Calculated properties

| Formula | Symmetry | Case | Theory | Remark | Result |
|---|---|---|---|---|---|
| Hf2ZrNbS8 | P3m1 | As substituting for S (site 1 of 8), 1 in 24 | HSE06+D3(BJ) | - | energy of substitution 3.07 eV |
| Cu₆InSn(112̄0) slab | P6̄m2 | film 13.6 angstroms in thickness | r²SCAN | - | density of states N(E) averaged over approximately EF ± 0.2 eV 0.334 states/eV per atom |
| V₃CrAl₂C₂(112̄0) slab | P3m1 | film 7.2 angstroms in thickness | r²SCAN | - | density of states N(E) averaged over approximately EF ± 0.2 eV 0.650 states/eV per atom |
| niobium oxytriiodide | C2 | Mo_Nb, site fraction 1/6 | rVV10 | - | net spin magnetisation per cell 1 μ_B |
| Zr₃PdAu₂Zn₃(101̄0) slab | P6̄2m | film 6.4 angstroms in thickness | MACE-MPA-0 (machine-learned potential) | - | E_surf 1.65 J/m^2 |
| Ge₂Si₃(001) slab | C2/c | 6.2 Å layer with hydrogen surface passivation | r²SCAN | - | conduction band minimum below the vacuum level 3.01 eV |
| BaMg₁₁Zn | C2/m | v_Ba[0], relative to the pure elements, supercell of 52 atoms | r²SCAN | - | E_f 2.80 eV |
| Ru₂RhCo₄ | Cm | - | PBEsol | - | magnetic moment 0.81 μ_B/atom |
| CuPbF6 | P-1 | Al substituting for Cu, 1 in 4 | HSE06 | doubtful | calculated largest energy gap near the Fermi level 1.249 eV |
| Ta₃Nb₂N₅ | P6̄m2 | v_N[0] (next to 3 Nb and 3 Ta), relative to the pure elements, supercell of 40 atoms | HSE06 | doubtful: it includes the strain energy of another functional's geometry | E_f 5.03 eV |
| Ti₄SiBi₂(101) slab | I4/mcm | film 8.9 angstroms in thickness | HSE06 | doubtful: it includes the strain energy of another functional's geometry | E_surf 1.45 J/m^2 |
| CaNbRh₂ | - | (110)-oriented film, roughly 9 angstroms thick, using the ordered phase's crystallographic axes, outermost calcium atoms replaced by strontium | HISS | - | density of states N(E) averaged over approximately EF ± 0.2 eV 0.510 states/eV per atom |
| Ca₂AlBiO₆ | P2₁/c | Sn_Bi, site fraction 1/4 | r²SCAN | - | length of lattice vector a 5.427 Å; unit-cell parameter b 5.548 Å; cell parameter along the c axis 9.423 Å; average distance from the dopant site to its 6 nearest neighbors 2.062 Å; relative change in mean atomic volume -0.727 % |
| Zr₆ZnN | P1̄ | Bi_Zr (13-fold site), site fraction 1/18 | vdW-DF3-opt2 | doubtful: it includes the strain energy of another functional's geometry | energy of substitution 0.20 eV |
| WSiGe | P3₂12 | - | MS0 | - | volume 14.0 A^3/atom |
| CsClF(110) slab | I4/mmm | film 9.0 angstroms in thickness | HSE06 | - | calculated lowest direct bandgap 4.943 eV |